Computed values

Task: estimate the DFT-r2SCAN result for TlCuZrSe3 [Cmcm].
Answer: ω_max 245 cm⁻¹, highest long-wavelength LO phonon frequency ωLO 245 cm⁻¹, average phonon frequency ⟨ω⟩ 121 cm⁻¹, θD (from mean phonon frequency) 232 K, width of the largest phonon bandgap 0 cm⁻¹ and ZPE 22.5 meV per atom

Q: What does r2SCAN+U give for trigonal LiCaNiF6 [P-31c]?
A: The ω_max is 588 cm⁻¹, the highest long-wavelength LO phonon frequency ωLO is 585 cm⁻¹, the average phonon frequency ⟨ω⟩ is 288 cm⁻¹, the θD (from mean phonon frequency) is 552 K, the width of the largest phonon bandgap is 9 cm⁻¹ and the ZPE is 53.5 meV per atom.

Task: estimate the r2SCAN+U result for trigonal AgNiIrF6 [P-31c].
Answer: ω_max 529 cm⁻¹, average phonon frequency ⟨ω⟩ 268 cm⁻¹, θD (from mean phonon frequency) 515 K, width of the largest phonon bandgap 58 cm⁻¹, ZPE 49.9 meV per atom and mass-specific isochoric heat capacity at 298 K 0.401 J/(g K)

Task: estimate the DFT-r2SCAN result for monoclinic GeSi [C2/m].
Answer: ω_max 498 cm⁻¹, average phonon frequency ⟨ω⟩ 262 cm⁻¹, θD (from mean phonon frequency) 503 K, width of the largest phonon bandgap 51 cm⁻¹, ZPE 48.7 meV per atom and mass-specific isochoric heat capacity at 298 K 0.425 J/(g K)

Q: What does r2SCAN+U give for rhombohedral LaNiO3 (remark: may be too low, without LO-TO splitting)?
A: The ω_max is 587 cm⁻¹.

Q: What does DFT-r2SCAN give for Ag2TiI6O18 [R-3]?
A: The ω_max is 813 cm⁻¹, the average phonon frequency ⟨ω⟩ is 328 cm⁻¹, the θD (from mean phonon frequency) is 628 K, the width of the largest phonon bandgap is 78 cm⁻¹, the ZPE is 60.9 meV per atom and the mass-specific isochoric heat capacity at 298 K is 0.402 J/(g K).

Q: What does DFT-r2SCAN give for monoclinic KGdPdO3 [C2/m]?
A: The ω_max is 745 cm⁻¹, the highest long-wavelength LO phonon frequency ωLO is 740 cm⁻¹, the average phonon frequency ⟨ω⟩ is 269 cm⁻¹, the θD (from mean phonon frequency) is 516 K, the width of the largest phonon bandgap is 68 cm⁻¹ and the ZPE is 50.0 meV per atom.

Task: estimate the DFT-r2SCAN result for LaTaN3 [Cm].
Answer: ω_max 875 cm⁻¹, highest long-wavelength LO phonon frequency ωLO 869 cm⁻¹, average phonon frequency ⟨ω⟩ 363 cm⁻¹, θD (from mean phonon frequency) 696 K, width of the largest phonon bandgap 18 cm⁻¹ and ZPE 67.5 meV per atom

Task: estimate the DFT-r2SCAN result for monoclinic GeRuTe [P21/c].
Answer: ω_max 280 cm⁻¹, highest long-wavelength LO phonon frequency ωLO 280 cm⁻¹, average phonon frequency ⟨ω⟩ 175 cm⁻¹, θD (from mean phonon frequency) 336 K, width of the largest phonon bandgap 0 cm⁻¹ and ZPE 32.5 meV per atom

Q: What does DFT-r2SCAN give for Ca2MgPt2 [Immm]?
A: The ω_max is 322 cm⁻¹, the average phonon frequency ⟨ω⟩ is 150 cm⁻¹, the θD (from mean phonon frequency) is 287 K, the width of the largest phonon bandgap is 25 cm⁻¹, the ZPE is 27.9 meV per atom and the mass-specific isochoric heat capacity at 298 K is 0.239 J/(g K).

Q: What does DFT-r2SCAN give for KLaP2S6 [P21/c]?
A: The ω_max is 644 cm⁻¹, the highest long-wavelength LO phonon frequency ωLO is 644 cm⁻¹, the average phonon frequency ⟨ω⟩ is 245 cm⁻¹, the θD (from mean phonon frequency) is 470 K, the width of the largest phonon bandgap is 99 cm⁻¹ and the ZPE is 45.5 meV per atom.

Task: estimate the DFT-r2SCAN result for trigonal PbAs2O6 [P-31m].
Answer: ω_max 759 cm⁻¹, highest long-wavelength LO phonon frequency ωLO 756 cm⁻¹, average phonon frequency ⟨ω⟩ 405 cm⁻¹, θD (from mean phonon frequency) 777 K, width of the largest phonon bandgap 16 cm⁻¹ and ZPE 75.3 meV per atom

Q: What does r2SCAN+rVV10 give for Pt2GeO6 [C2/m]?
A: The ω_max is 674 cm⁻¹, the highest long-wavelength LO phonon frequency ωLO is 674 cm⁻¹, the average phonon frequency ⟨ω⟩ is 428 cm⁻¹, the θD (from mean phonon frequency) is 821 K, the width of the largest phonon bandgap is 38 cm⁻¹ and the ZPE is 79.6 meV per atom.

Task: estimate the DFT-r2SCAN result for orthorhombic Na3AgS2 [Ibam].
Answer: ω_max 339 cm⁻¹, highest long-wavelength LO phonon frequency ωLO 339 cm⁻¹, average phonon frequency ⟨ω⟩ 167 cm⁻¹, θD (from mean phonon frequency) 321 K, width of the largest phonon bandgap 0 cm⁻¹ and ZPE 31.1 meV per atom

Q: What does r2SCAN+rVV10 give for CsTlI4 [P21/c]?
A: The ω_max is 163 cm⁻¹, the average phonon frequency ⟨ω⟩ is 63 cm⁻¹, the θD (from mean phonon frequency) is 121 K, the width of the largest phonon bandgap is 50 cm⁻¹, the ZPE is 11.7 meV per atom and the mass-specific isochoric heat capacity at 298 K is 0.175 J/(g K).

Q: What does DFT-r2SCAN give for monoclinic CaMn2Bi2 [P21/m] (remark: may be too low, without LO-TO splitting)?
A: The ω_max is 199 cm⁻¹.

Task: estimate the DFT-r2SCAN result for monoclinic Li4Ca2MgSi2N6 [C2/m].
Answer: ω_max 932 cm⁻¹, highest long-wavelength LO phonon frequency ωLO 932 cm⁻¹, average phonon frequency ⟨ω⟩ 443 cm⁻¹, θD (from mean phonon frequency) 850 K, width of the largest phonon bandgap 29 cm⁻¹ and ZPE 82.4 meV per atom

Task: estimate the DFT-r2SCAN result for zircon-type YAsO4.
Answer: ω_max 942 cm⁻¹, highest long-wavelength LO phonon frequency ωLO 936 cm⁻¹, average phonon frequency ⟨ω⟩ 396 cm⁻¹, θD (from mean phonon frequency) 759 K, width of the largest phonon bandgap 260 cm⁻¹ and ZPE 73.6 meV per atom

Q: What does DFT-r2SCAN give for NaZn(SO4)F [C2/c]?
A: The ω_max is 1193 cm⁻¹ and the highest long-wavelength LO phonon frequency ωLO is 1193 cm⁻¹.

Q: What does r2SCAN+rVV10 give for triclinic (O2)PdF5 [P1] (remark: has imaginary modes; may be too low, without LO-TO splitting)?
A: The ω_max is 1748 cm⁻¹.

Task: estimate the DFT-r2SCAN result for rhombohedral Zr2FeNiSb2 [R3m].
Answer: ω_max 303 cm⁻¹, highest long-wavelength LO phonon frequency ωLO 302 cm⁻¹, average phonon frequency ⟨ω⟩ 182 cm⁻¹, θD (from mean phonon frequency) 350 K, width of the largest phonon bandgap 0 cm⁻¹ and ZPE 33.9 meV per atom

Q: What does DFT-r2SCAN give for WC-type ZrTe (remark: may be too low, without LO-TO splitting)?
A: The ω_max is 216 cm⁻¹.

Task: estimate the DFT-r2SCAN result for hexagonal SrRu2O6 [P63/mcm].
Answer: ω_max 663 cm⁻¹, average phonon frequency ⟨ω⟩ 360 cm⁻¹, θD (from mean phonon frequency) 690 K, width of the largest phonon bandgap 92 cm⁻¹, ZPE 66.9 meV per atom and mass-specific isochoric heat capacity at 298 K 0.442 J/(g K)

Task: estimate the DFT-r2SCAN result for orthorhombic Ca2Pt3Al9 [Cmcm].
Answer: ω_max 409 cm⁻¹, average phonon frequency ⟨ω⟩ 231 cm⁻¹, θD (from mean phonon frequency) 444 K, width of the largest phonon bandgap 0 cm⁻¹, ZPE 43.0 meV per atom and mass-specific isochoric heat capacity at 298 K 0.342 J/(g K)

Q: What does DFT-r2SCAN give for tetragonal YZnSbO [P4/nmm]?
A: The ω_max is 535 cm⁻¹, the highest long-wavelength LO phonon frequency ωLO is 521 cm⁻¹, the average phonon frequency ⟨ω⟩ is 195 cm⁻¹, the θD (from mean phonon frequency) is 373 K, the width of the largest phonon bandgap is 55 cm⁻¹ and the ZPE is 36.2 meV per atom.

Task: estimate the DFT-r2SCAN result for ScSn2 [I41/amd].
Answer: ω_max 222 cm⁻¹, average phonon frequency ⟨ω⟩ 127 cm⁻¹, θD (from mean phonon frequency) 244 K, width of the largest phonon bandgap 8 cm⁻¹, ZPE 23.7 meV per atom and mass-specific isochoric heat capacity at 298 K 0.256 J/(g K)

Task: estimate the r2SCAN+rVV10 result for tetragonal HgCdTe2 [P-4m2].
Answer: ω_max 157 cm⁻¹, highest long-wavelength LO phonon frequency ωLO 156 cm⁻¹, average phonon frequency ⟨ω⟩ 92 cm⁻¹, θD (from mean phonon frequency) 177 K, width of the largest phonon bandgap 12 cm⁻¹ and ZPE 17.2 meV per atom

Q: What does r2SCAN+U give for Ca2MnGaO5 [Pnma] (remark: may be too low, without LO-TO splitting)?
A: The ω_max is 705 cm⁻¹.

Task: estimate the DFT-r2SCAN result for NaIO2F2 [Cmcm].
Answer: ω_max 884 cm⁻¹, highest long-wavelength LO phonon frequency ωLO 884 cm⁻¹, average phonon frequency ⟨ω⟩ 287 cm⁻¹, θD (from mean phonon frequency) 551 K, width of the largest phonon bandgap 263 cm⁻¹ and ZPE 53.4 meV per atom

Q: What does DFT-r2SCAN give for monoclinic Na3Al(HPO4)(PO4)(OH) [C2/m]?
A: The ω_max is 3777 cm⁻¹, the highest long-wavelength LO phonon frequency ωLO is 3777 cm⁻¹, the average phonon frequency ⟨ω⟩ is 600 cm⁻¹, the θD (from mean phonon frequency) is 1151 K, the width of the largest phonon bandgap is 1646 cm⁻¹ and the ZPE is 111.6 meV per atom.

Task: estimate the r2SCAN+U result for rhombohedral SrMn2(PO4)2 [R-3].
Answer: ω_max 1200 cm⁻¹, highest long-wavelength LO phonon frequency ωLO 1192 cm⁻¹, average phonon frequency ⟨ω⟩ 438 cm⁻¹, θD (from mean phonon frequency) 840 K, width of the largest phonon bandgap 311 cm⁻¹ and ZPE 81.4 meV per atom

Task: estimate the DFT-r2SCAN result for tetragonal Sr3TiRuO7 [I4mm] (remark: has imaginary modes; may be too low, without LO-TO splitting).
Answer: ω_max 813 cm⁻¹